DFT results

crystal; symmetry; method; bulk elastic modulus [GPa]
trigonal ordered Cd0.25Zn0.75Se; No. 156; PET-MAD-S 1.6 (machine-learned potential); 56